Feᵢ diffusion in WSi₂ (tungsten silicide) (space group I4/mmm, #139) was studied in r²SCAN, where its net Bader charge of the Fe atom in the transition state equals -1.08 e, its local magnetic moment on Fe in the transition state equals 1.06 μB, its relaxation volume at the saddle point equals 22.1 Å3, its minimum Fe-Si distance at the transition state equals 2.04 Å and its minimum Fe-W distance at the transition state equals 2.16 Å. an excess Fe atom dissolved in methylated organosilicate (SiCOH), one –CH3 per Si (charge state +1, averaged over cells) was studied in r²SCAN (remark: the glass is a bond-switching model), where its Bader charge of Fe at the transition state of migration equals 0.85 e, its total magnetic moment at the transition state of migration equals 3 μB, its minimum Fe–neighbour separation at the saddle point of the migration path equals 1.83 Å and its distortion energy of the amorphous matrix at the saddle point for migration equals 0.62 eV. Fe on Ta's site in Ta (space group P42/mnm) (the lowest of the inequivalent sites) was studied in r²SCAN, where its Bader charge on Fe equals -0.79 e, its local magnetic moment on Fe equals 2.32 μB, its trace of the relaxation volume tensor equals -7.6 Å3 and its shortest iron-tantalum distance equals 2.64 Å. Fe_i in amorphous Si₃N₄ (q = -1, average of the lowest-energy sites of the cells) was studied in r²SCAN (remark: a learned potential made the glass; the guest binds to a flaw of the glass in some cells), where its Bader charge on the Fe atom equals 0.55 e and its net spin moment equals 2.5 μB.